Computed values

Hf2N2O in Cm, +2.25% shear strain between [010] and [100] / DFT-PBEsol / computed direct gap Eg,dir 2.038 eV
ordered GeS0.5Se0.5, 2D slab, +0.5% biaxial strain in its plane / DFT-PBEsol / ionization potential 4.45 eV
ordered GaTe0.5Se0.5 in P-6m2, -1% biaxial strain in the (0001) plane / PBE+D3(BJ) / volume 26.9 Å3/atom
YLuTa2O8 in C2, -2.4% biaxial strain in the (001) plane / DFT-PBE / reciprocal of the direction-averaged inverse hole effective mass 1.790 m₀ / strain energy per atom 11.38 meV/atom / average in-plane stress (tensile positive) -6.114 GPa